Calculated properties

r²SCAN predicts that ZnAgSr4 in P4/mmm has a compression modulus of 18 GPa. r2SCAN+rVV10 gives ScCuAgSe3 in Cmcm an unscreened plasma energy of the conduction electrons of 2.65 eV, a minimum unscreened ħω_p over polarizations of 1.33 eV, a lowest plasmon energy ħω_pl of 17.42 eV, a solar absorptance α_s (opaque) of 65 %, a light transmittance τ_v of a 10 nm layer of 56 % and a spectral width of the indefinite-permittivity range of 0.00 eV. r²SCAN predicts that Ga2InAg4 in P1 has a cell volume per atom of 18.3 Å^3/atom. r²SCAN gives ScGaAl in P-6m2 an absolute value of the nuclear quadrupole coupling constant of gallium of 27.8 MHz, a highest ν_NQR(Ga) of 13.9 MHz, a principal component of the electric field gradient at the aluminum site of 1.12 ×10²¹ V/m², a η of the EFG at Al of 0.00, an absolute value of the nuclear quadrupole coupling constant of aluminum of 3.98 MHz and a highest ν_NQR(Al) of 1.19 MHz. r²SCAN predicts that LaRu2Zn3 in P6/mmm has a spectral width of the indefinite-permittivity range of 0.00 eV and a ⟨ε_2^inter⟩ (800–2500 nm) of 59. r²SCAN predicts that Ga2MnTi in P4/mmm has a cell volume per atom of 14.8 Å^3/atom. r²SCAN gives Cu2AgAu2Zn2 in C2/m a plasma frequency ω_p of 7.48 eV, a square root of the mean-square Fermi velocity of 11.5 ×10⁵ m/s, an interconnect figure of merit ρλ of 10.5 ×10⁻¹⁶ Ω m², a plasma frequency along the direction where it is lowest of 6.59 eV, a largest principal plasma frequency of 8.08 eV and a ρλ product along the best axis of 9.20 ×10⁻¹⁶ Ω m². r2SCAN shifted to the HSE06 gap predicts that LaY3(BO3)4 in R32 has a n(E ⊥ c) at 589 nm of 1.75 and a refractive index along the c axis at 589 nm of 1.70. r²SCAN predicts that LaCu6Au6 in Immm has a La 5d projected DOS at the Fermi level (states/eV per La atom) of 0.58, a La 4f projected DOS at the Fermi level (states/eV per La atom) of 0.073, a Cu 3d projected DOS at the Fermi level (states/eV per Cu atom) of 0.11 and an Au 5d projected DOS at the Fermi level (states/eV per Au atom) of 0.069. r²SCAN predicts that the 193Ir Mössbauer spectrum of TaNi2Ir in P4/mmm has an isomer shift at Ir nuclei with respect to a metallic Ir absorber of 1.17 mm/s. r²SCAN predicts that FeP4 in P21/c has a 3d orbital population per Fe atom (occupied states) of 7.1, a VBM-referenced center of mass of the occupied Fe 3d partial DOS of -1.48 eV, a 3p orbital population per P atom (occupied states) of 3.4 and a VBM-referenced center of mass of the occupied P 3p partial DOS of -4.65 eV. r²SCAN predicts that VTi4S8 in R-3m has a worst-axis ρ_0λ of 146 ×10⁻¹⁶ Ω m² and a transport spin polarisation of -99 %.